Calculated properties

Compound & Space group & System & Theory & Remark & Result \\
\hline
OsSi & Pm-3m & Os-on-Si antisite (OsSi) & RPBE + dilute-defect thermodynamics & not checked against measurements; uses lower magnetic states in which it wasn't relaxed & Arrhenius formation energy at 300 °C at exact stoichiometry 3.87 eV; effective formation energy at 300 °C with 0.2 at.% excess Os 1.93 eV; effective formation energy at 300 °C with 0.2 at.% excess Si 5.80 eV \\
YSi & Cmcm & native Y interstitial (Y_i), in an interstitial hole (non-split), lowest formation energy among the sites found & r2SCAN + dilute-defect thermodynamics & not checked against measurements; uses lower magnetic states in which it wasn't relaxed & Arrhenius formation energy at 300 °C at exact stoichiometry 6.56 eV; effective formation energy at 300 °C with 0.2 at.% excess Si 7.93 eV; effective formation energy at 300 °C with 0.2 at.% excess Y 4.48 eV \\
CoSi & P213 & interstitial Si, in an open site, not as a dumbbell, lowest such form found & PBEsol + dilute-defect thermodynamics & not checked against measurements & Arrhenius formation energy at 300 °C at exact stoichiometry 7.00 eV; effective formation energy at 300 °C with 0.2 at.% excess Co 7.67 eV; effective formation energy at 300 °C with 0.2 at.% excess Si 5.64 eV \\
ZrAl & Cmcm & Zr on Al's site & PBEsol + dilute-defect thermodynamics & not checked against measurements & Arrhenius formation energy at 300 °C at exact stoichiometry 1.16 eV; effective formation energy at 300 °C with 0.2 at.% excess Al 2.31 eV; effective formation energy at 300 °C with 0.2 at.% excess Zr 0.00 eV \\
AlRh & Pm-3m & Rh-on-Al antisite (RhAl) & r2SCAN + dilute-defect thermodynamics & not checked against measurements & Arrhenius formation energy at 300 °C at exact stoichiometry 2.56 eV; effective formation energy at 300 °C with 0.2 at.% excess Al 4.25 eV; effective formation energy at 300 °C with 0.2 at.% excess Rh 0.88 eV \\
NiAl3 & Pnma & Al_Ni antisite paired with an Ni interstitial, energetically most favorable configuration among those sampled & r2SCAN + dilute-defect thermodynamics & not checked against measurements & Arrhenius formation energy at 300 °C at exact stoichiometry 2.02 eV; effective formation energy at 300 °C with 0.2 at.% excess Al 1.65 eV; effective formation energy at 300 °C with 0.2 at.% excess Ni 2.30 eV \\
MoAl5 & R-3c & native Al interstitial (Al_i), Al–Al dumbbell centered on the Al lattice site, lowest-energy dumbbell identified & RPBE + dilute-defect thermodynamics & not checked against measurements & Arrhenius formation energy at 300 °C at exact stoichiometry 4.28 eV; effective formation energy at 300 °C with 0.2 at.% excess Al 4.15 eV; effective formation energy at 300 °C with 0.2 at.% excess Mo 4.65 eV \\
PdSi & Pnma & Si-on-Pd antisite (SiPd) & PBEsol + dilute-defect thermodynamics & not checked against measurements & Arrhenius formation energy at 300 °C at exact stoichiometry 1.64 eV; effective formation energy at 300 °C with 0.2 at.% excess Pd 3.26 eV; effective formation energy at 300 °C with 0.2 at.% excess Si -0.01 eV \\
NbSi2 & P6222 & native Nb interstitial (Nb_i), near-⟨2-12⟩ Nb-Si split interstitial on the Si site & r2SCAN + dilute-defect thermodynamics & not checked against measurements & Arrhenius formation energy at 300 °C at exact stoichiometry 5.87 eV; effective formation energy at 300 °C with 0.2 at.% excess Nb 3.50 eV; effective formation energy at 300 °C with 0.2 at.% excess Si 8.10 eV \\
AlOs & Pm-3m & Os-site vacancy (VOs) & RPBE + dilute-defect thermodynamics & the same calculation in r2SCAN missed its lab check on diffusion in compounds; uses lower magnetic states in which it wasn't relaxed & Arrhenius formation energy at 300 °C at exact stoichiometry 1.34 eV; effective formation energy at 300 °C with 0.2 at.% excess Al 0.82 eV; effective formation energy at 300 °C with 0.2 at.% excess Os 1.85 eV \\
ScAl2 & Fd-3m & native Sc interstitial (Sc_i), Sc-Sc dumbbell on the Sc site, approximately along ⟨1-10⟩ & PBEsol + dilute-defect thermodynamics & not checked against measurements & Arrhenius formation energy at 300 °C at exact stoichiometry 4.93 eV; effective formation energy at 300 °C with 0.2 at.% excess Al 5.88 eV; effective formation energy at 300 °C with 0.2 at.% excess Sc 3.99 eV \\
AlPt & P213 & Al_Pt antisite paired with an Pt interstitial, energetically most favorable configuration among those sampled & PBEsol + dilute-defect thermodynamics & not checked against measurements & Arrhenius formation energy at 300 °C at exact stoichiometry 4.66 eV; effective formation energy at 300 °C with 0.2 at.% excess Al 3.51 eV; effective formation energy at 300 °C with 0.2 at.% excess Pt 5.43 eV \\